AB-type Ir-on-Ir(211) thermal ALD (A = Ir(acac)3, B = O₃) (doses: 10 Pa for 2 s then 100 Pa for 10 s, with 5 s purges, acac: acetylacetonate) was studied in a mean-field microkinetic model on optB88-vdW//rev-vdW-DF2 (worse than guessing on published processes) (remark: this model missed its lab check; every site acts as a step edge in the model; the model has no sink for the precursor's carbon, so any that stays limits growth; crowding rests on a rough rule; saturation is unsure, as dense layers rebuild the surface), where its T_min of the ALD window (scan range 50–400 °C) equals 225 °C.